Simulation summary

| formula | space group | case | theory | remark | result |
|---|---|---|---|---|---|
| yttrium aluminum garnet (Al₅Y₃O₁₂) | - | substitutional Cu on the Al site (Cu_Al), Wyckoff 16a site, 6-fold coordinated by O, mean neighbour distance 1.92 Å | r²SCAN with HSE06 band edges | this method missed its lab check on levels | zero-phonon transition energy for electron capture by the q = 0 defect 3.21 eV; lattice reorganization energy λ (e⁻ capture, initial q = 0) 1.01 eV; average phonon energy ⟨ħω⟩ for electron trapping at a defect of charge 0 73 meV; Huang–Rhys factor S (lower bound, electron capture, q = 0) 13.9; classical barrier for nonradiative electron capture in the 0 charge state 1.20 eV; full width at half maximum of the emission band at 300 K for electron capture at charge 0 0.68 eV |
| luzonite-type AlGa₃As₄ | - | substitutional Cu on the Al site (Cu_Al), chemically ordered alloy | DD-RSH-CAM | this method missed its lab check on levels | zero-phonon transition energy for electron capture by the q = -1 defect 0.77 eV; lattice reorganization energy λ (e⁻ capture, initial q = -1) 0.18 eV; average phonon energy ⟨ħω⟩ for electron trapping at a defect of charge -1 20 meV; Huang–Rhys factor S (lower bound, electron capture, q = -1) 9.0; classical barrier for nonradiative electron capture in the -1 charge state 0.47 eV; luminescence band maximum for radiative capture of an electron by the defect with charge -1 0.59 eV |
| Al7BN8 | Cm | Si on N's site, an ordered alloy, on the 2a site with 1 B + 3 Al neighbours at a mean 1.83 Å | r²SCAN with HSE06 band edges | this method missed its lab check on levels | ZPL for capture of a valence-band hole (initial charge state -1) 3.25 eV; reorganization energy for hole capture by the q = -1 defect 0.63 eV; mean phonon energy of the q → q + 1 hole-capture transition with q = -1 84 meV; Huang–Rhys factor S (lower bound, hole capture, q = -1) 7.5; crossing-point barrier for nonradiative multiphonon hole capture by the center in charge state -1 2.70 eV; photoluminescence linewidth at 300 K for recombination of a valence-band hole with the defect in charge state -1 0.56 eV |
| InAl3P4 | P-43m | Sb on In's site, an ordered alloy | DD-RSH-CAM | - | ZPL for capture of a valence-band hole (initial charge state +1) 1.39 eV; reorganization energy for hole capture by the q = +1 defect 0.24 eV; mean phonon energy of the q → q + 1 hole-capture transition with q = +1 42 meV; Huang–Rhys factor S (lower bound, hole capture, q = +1) 5.7; crossing-point barrier for nonradiative multiphonon hole capture by the center in charge state +1 1.36 eV; vertical emission energy for radiative hole capture by the +1 state 1.15 eV |
| cristobalite-like GeSe₂ | #122 | substitutional Co on the Ge site (Co_Ge) | HSE06 hybrid DFT | this method missed its lab check on levels | zero-phonon transition energy for electron capture by the q = -1 defect 1.36 eV; lattice reorganization energy λ (e⁻ capture, initial q = -1) 0.25 eV; average phonon energy ⟨ħω⟩ for electron trapping at a defect of charge -1 27 meV; Huang–Rhys factor S (lower bound, electron capture, q = -1) 9.3; classical barrier for nonradiative electron capture in the -1 charge state 1.22 eV; luminescence band maximum for radiative capture of an electron by the defect with charge -1 1.11 eV |
| 3R-MoS₂ | - | substitutional Si on the S site (Si_S), Wyckoff 3a site, 3-fold coordinated by Mo, mean neighbour distance 2.40 Å | DD-RSH-CAM | a lower state may be missing | zero-phonon transition energy for electron capture by the q = 0 defect 0.97 eV; lattice reorganization energy λ (e⁻ capture, initial q = 0) 0.12 eV; average phonon energy ⟨ħω⟩ for electron trapping at a defect of charge 0 39 meV; Huang–Rhys factor S (lower bound, electron capture, q = 0) 3.0; classical barrier for nonradiative electron capture in the 0 charge state 1.51 eV; luminescence band maximum for radiative capture of an electron by the defect with charge 0 0.85 eV |
| zinc-blende ZnS | - | substitutional Ru on the Zn site (Ru_Zn) | HSE06 hybrid DFT | - | zero-phonon transition energy for electron capture by the q = +1 defect 2.07 eV; lattice reorganization energy λ (e⁻ capture, initial q = +1) 0.44 eV; average phonon energy ⟨ħω⟩ for electron trapping at a defect of charge +1 34 meV; Huang–Rhys factor S (lower bound, electron capture, q = +1) 13.0; classical barrier for nonradiative electron capture in the +1 charge state 1.53 eV; luminescence band maximum for radiative capture of an electron by the defect with charge +1 1.63 eV |
| InAl3As4 | P-43m | Fe on In's site, an ordered alloy | HSE06 hybrid DFT | this method missed its lab check on levels | zero-phonon transition energy for electron capture by the q = 0 defect 1.46 eV; lattice reorganization energy λ (e⁻ capture, initial q = 0) 0.13 eV; average phonon energy ⟨ħω⟩ for electron trapping at a defect of charge 0 38 meV; Huang–Rhys factor S (lower bound, electron capture, q = 0) 3.4; classical barrier for nonradiative electron capture in the 0 charge state 3.44 eV; luminescence band maximum for radiative capture of an electron by the defect with charge 0 1.33 eV |
| Zn₄SeS₃ | #215 | substitutional Ni on the Zn site (Ni_Zn), chemically ordered alloy | HSE06 hybrid DFT | this method missed its lab check on levels | ZPL for capture of a valence-band hole (initial charge state -1) 2.13 eV; reorganization energy for hole capture by the q = -1 defect 0.26 eV; mean phonon energy of the q → q + 1 hole-capture transition with q = -1 27 meV; Huang–Rhys factor S (lower bound, hole capture, q = -1) 9.6; crossing-point barrier for nonradiative multiphonon hole capture by the center in charge state -1 3.32 eV; vertical emission energy for radiative hole capture by the -1 state 1.87 eV |
| Al₇ScN₈ | #8 | substitutional Ba on the Al site (Ba_Al), atomically ordered alloy, substitution at the 2a Wyckoff site, 4 neighbouring N atoms, average site–N distance 1.91 Å | r²SCAN with HSE06 band edges + a polaron self-interaction correction | this method missed its lab check on levels | zero-phonon transition energy for electron capture by the q = 0 defect 3.69 eV; lattice reorganization energy λ (e⁻ capture, initial q = 0) 0.72 eV; average phonon energy ⟨ħω⟩ for electron trapping at a defect of charge 0 65 meV; Huang–Rhys factor S (lower bound, electron capture, q = 0) 11.1; classical barrier for nonradiative electron capture in the 0 charge state 3.07 eV; full width at half maximum of the emission band at 300 K for electron capture at charge 0 0.55 eV |
| 2H-MoSe₂ | - | substitutional Cu on the Mo site (Cu_Mo) | DD-RSH-CAM | this method missed its lab check on levels | ZPL for capture of a valence-band hole (initial charge state -2) 1.03 eV; reorganization energy for hole capture by the q = -2 defect 0.05 eV; vertical emission energy for radiative hole capture by the -2 state 0.98 eV; photoluminescence linewidth at 300 K for recombination of a valence-band hole with the defect in charge state -2 0.12 eV |
| hexagonal MoTe₂ | - | N interstitial (Nᵢ) | r²SCAN+rVV10 with HSE06 band edges | a lower state may be missing | zero-phonon transition energy for electron capture by the q = +1 defect 0.70 eV; lattice reorganization energy λ (e⁻ capture, initial q = +1) 0.07 eV; full width at half maximum of the emission band at 300 K for electron capture at charge +1 0.14 eV |